Simulation summary

| Crystal | System | Method | Remark | Result |
|---|---|---|---|---|
| hydroxylated hexagonal La2O3(0001), with 10.0 OH per nm² | etch step *La + *OH + HF(g) → *La-F + H2O(g) (HF turning OH into H2O), simulation box with 1.20 nm² in-plane area | RPBE//r2SCAN+rVV10 | not checked against measurements; a better way to the gas may need less; the surface has many forms, and lower ones may exist; the surface is metastable, as it has a lower form | desorption energy E_des of the volatile product 0.09 eV |
| F-terminated rutile TiO2(110) with terminal and bridging fluorine densities of 5.2 and 5.2 nm⁻², respectively | etch step *TiF + *O + HF(g) + H2O(g) → *TiF-F + *O-H + H2O(g) (HF splitting its H-F bond over TiF and O, with H2O as the proton's relay), periodic surface cell, 1.15 nm² in area | rev-vdW-DF2//r2SCAN+rVV10 | not checked against measurements; a better way to the gas may need less; sensitive to the slab's thickness; the product is barely a minimum; the surface is metastable, as it has a lower form | desorption energy of the product molecule 0.61 eV |
| (10-10)-oriented β-Si3N4 covered by NH2 and NH species at respective areal densities of 4.5 and 4.5 per nm² | etch step (*N)3Si(OH) + H2O(g) + H2O(g) → (*N)2Si(OH)2 + *NH + H2O(g) (H2O breaking the Si-N back bond, with a second H2O as the proton's relay), simulation box with 1.32 nm² in-plane area | RPBE//r2SCAN+rVV10 | not checked against measurements; a better way to the gas may need less | desorption energy E_des of the volatile product -0.05 eV |
| β-Ga2O3(010) surface without terminating groups | etch step *Ga + *OH + HCl(g) → *Ga-Cl + H2O(g) (HCl turning OH into H2O; once the site has reacted with 1 HCl), simulation box with 1.37 nm² in-plane area | r2SCAN+rVV10 | not checked against measurements; includes a rearrangement after desorption; the surface is metastable, as it has a lower form | desorption energy E_des of the volatile product 1.44 eV |
| monoclinic HfO2(-111), hydroxylated with 2.3 nm⁻² terminal OH, 2.3 nm⁻² bridging OH and 2.3 nm⁻² H2O | reaction O-H* + Zr(NMe2)4 → O-Zr(NMe2)3* + HNMe2 (first ligand exchange), slab model with a 1.31 nm² lateral cell | ωB97M-V//r2SCAN+rVV10 | not checked against measurements; includes a rearrangement after desorption; other bonds change too | desorption energy E_des (gaseous product) -0.19 eV |
| Ta(110) with a terrace F coverage of 0.8 nm⁻² | etch step *TaOF + *F → TaOF2(g) (the Ta is an adatom, and takes F from the terrace), periodic surface cell, 1.23 nm² in area | r2SCAN+rVV10 | not checked against measurements; its electronic state is in doubt; the open-shell product is less sure; the product is barely a minimum | desorption energy of the product molecule 4.52 eV |
| CuCl(110) | ligand transfer Cl* + HI → I* + HCl, which hands I to a top Cu atom (originally bonded to 3 Cl), 1.60 nm² cell | ωB97M-V//r2SCAN+rVV10 | not checked against measurements; includes a rearrangement after desorption; the whole slab distorted, so it may not be the real surface | desorption energy of the product molecule -0.56 eV |